First-principles data

Task: estimate the rev-vdW-DF2 result for the reaction CH3OH* → CH2OH* + H* on Si-terminated NiSi2(111) (remark: not checked against measurements).
Answer: reaction energy (each species adsorbed separately) -0.16 eV

Task: estimate the HSE06 ΔSCF on r2SCAN geometries result for an interstitial Zn atom in zinc-blende SiGe (an ordered alloy, charge +2, atom: Si with 4 Ge at 2.41 to 2.47 Å and 1 Zn at 2.50 Å, 2.5 Å from the defect) (remark: such values missed their lab check; one k-point can split like atoms by about 0.3 eV; the frozen core may make Si's shifts 10 to 20% too large).
Answer: core-level Si 2p binding-energy shift (relative to the perfect crystal) 0.80 eV

Q: What does ωB97M-V/SMD//B3LYP-D4 give for aqueous-phase scission of the silicon–nitrogen bond in Si(NH$_{2}$)$_{3}$-N(CH$_{3}$)$_{2}$ (a molecular model for SiCN) by H$_{3}$PO$_{4}$ (plus 3 explicit H2O, etchant conc. 1 M, proceeding associatively) (remark: this method missed its lab check; probably overstates the barrier, as another protonated group would leave first; ωB97M-V's Si-N barriers are far below those from measured etch rates)?
A: The gas-phase electronic part of the Gibbs energy barrier at 25 °C is 66.8 kJ/mol, the continuum solvation part of the Gibbs energy barrier at 25 °C is -7.9 kJ/mol, the zero-point part of the Gibbs energy barrier at 25 °C is -8.6 kJ/mol, the thermal enthalpy part of the Gibbs energy barrier at 25 °C is 0.4 kJ/mol and the entropic (-TΔS) part of the Gibbs energy barrier at 25 °C is -2.3 kJ/mol.

Task: estimate the TASK on r2SCAN+rVV10 geometries result for a tetragonal P4mm KNbO$_{3}$(001) ferroelectric capacitor with Pd(001) electrodes under short-circuit boundary conditions (abrupt interfaces, fcc Pd strained to match a single-domain film of 16 cation planes, NbO$_{2}$-terminated below and KO-terminated above, P$_{up}$ state formed spontaneously from P$_{down}$) (remark: the same calculation in HSE06 missed its lab check; carriers spilled into the film in r2SCAN+rVV10, so barriers and fields reflect a pinned band edge, not the interface).
Answer: electron barrier (interface that the polarization points away from) 0.13 eV, electron barrier (interface that the polarization points toward) 0.67 eV, hole barrier (interface that the polarization points away from) 2.31 eV and hole barrier (interface that the polarization points toward) 1.78 eV